Computed values

With PBEsol, we obtain for Fe5PtPdNi3 [Amm2, #38] an energy of formation of -0.1 eV/atom.
Calculations on Zr2MoGe6 [C222, #21] with r2SCAN yield an elastic Debye temperature of 462.7 K.
Calculations on K2CdSiTe4 [Fmm2, #42] (+1.5% biaxial strain in the (010) plane) with r2SCAN yield a hole mass (harmonic mean over directions) of 0.650 m_e, an energy relative to the unstrained cell of 2.093 meV/atom and a mean in-plane stress, positive in tension of 0.649 GPa.
With HSE06, we obtain for Zn2GaIn [Pmma] (remark: doubtful: it includes the strain energy of another functional's geometry) an energy of formation of 0.1 eV/atom.